{"compound": "MgZn₃O₄", "space_group": "Pmn2₁", "system": "ion: H, by: interstitial, directions: 3", "method": "r2SCAN (on a learned potential's structures, which DFT didn't relax again where its forces were small, with any size correction from that potential's own relaxations)", "remark": "here with no correction for the supercell's size", "migration barrier for interstitial H in all three directions [eV]": 0.747}
{"compound": "YSc₃O₆", "space_group": "Ia3̄", "method": "PBE0", "formation energy [eV per atom]": -3.72}
{"compound": "MoP₂O₇", "space_group": "C2", "method": "r2SCAN+U", "bulk modulus [GPa]": 128}
{"compound": "Cu₂Ga₂Te₃S", "space_group": "C2", "method": "hybrid DFT (HSE06)", "theoretical least direct gap [eV]": 1.45, "theoretical band gap with spin-orbit coupling [eV]": 1.30, "density [g/cm³]": 5.61, "energy above competing phases [meV/atom]": 29}
{"compound": "Sb₄O₄Se₃", "space_group": "Amm2", "method": "DFT (r2SCAN)", "volume [Å³ per atom]": 19.0}
{"compound": "Y₂MgIr₂", "space_group": "Immm", "method": "DFT (r2SCAN)", "shear modulus [GPa]": 38, "Young's modulus [GPa]": 102}
{"compound": "Mg₁₅CdZn₈Se₁₆S₈", "space_group": "P1", "method": "r2SCANh", "theoretical band gap with spin-orbit coupling [eV]": 3.51, "density [g/cm³]": 3.65, "energy above competing phases [meV/atom]": 31}
{"compound": "GeNb2O6", "space_group": "Pnma", "method": "hybrid DFT (HSE06)", "theoretical least direct gap [eV]": 2.74}